{"compound": "N2H4 adsorbed on Ru(0001) precovered with 1.3 PhEt per nm²", "system": "1.59 nm² cell, PhEt: ethylbenzene", "method": "RPBE//rev-vdW-DF2", "remark": "the same calculation in rev-vdW-DF2 missed its lab check on clean surfaces", "binding energy to the surface (negative if bound) [eV]": -0.36}
{"compound": "pristine Cu(111)", "system": "bis(ethylcyclopentadienyl)ruthenium adsorbed on a full inhibitor layer of 3-hexyne (bound by hexyne → C6H9* + ½ H2; 2.7 per nm²), less one molecule per cell,, A = 1.48 nm² per cell", "method": "transition-state theory on rev-vdW-DF2//r2SCAN+rVV10", "remark": "not checked against measurements; with estimated vibrations", "molecular desorption activation energy from the local Arrhenius slope at 250 °C [eV]": 0.78, "log10 of the first-order rate constant for molecular desorption in s⁻¹ at 150 °C": 8.9, "log10 of the first-order rate constant for molecular desorption in s⁻¹ at 250 °C": 10.7, "log10 of the first-order rate constant for molecular desorption in s⁻¹ at 350 °C": 11.9}
{"compound": "SiO₂ (amorphous, surface OH: 4.1 nm⁻²)", "system": "band of the Si-I stretch of I bonded to Si (mixed with the skeletal bend at SiH2 bonded to I and O; one mode per cell) at the reacting site after the step O-H* + SiH2I2 → O-SiH2I* + HI, in-plane cell area of 1.5 nm²", "method": "r2SCAN+rVV10", "remark": "one small patch, and a learned potential made the glass; the product may have lower forms", "mean bond distance of the stretching bonds [Å]": 2.461, "longitudinal Cartesian force constant between the bonded atoms [eV/Å²]": 8.5}
{"compound": "Si nitride Si-N bond cleavage by F⁻ (Si(NHSiH₃)(NH₂)₂-NH₂ cluster, water as solvent)", "system": "3 additional explicit water molecules, 1 M etchant, associative mechanism", "method": "ωB97M-V/C-PCM//B3LYP-D4", "remark": "this method missed its lab check; ωB97M-V's Si-N barriers are far below those from measured etch rates", "ΔG‡ at 25 °C (maximum rise in G from the reactants or any prior minimum) [kJ mol⁻¹]": 71.8, "log10 of the Eyring rate constant per bond (s⁻¹) at 25 °C and 1 M etchant": 0.2}